DFT results

Cd2HfZrO6 (R3) was studied in WC (remark: doubtful: it includes the strain energy of another functional's geometry), where its formation energy referenced to the R32 phases of CdZrO3 and CdHfO3 equals 0.007 meV/atom.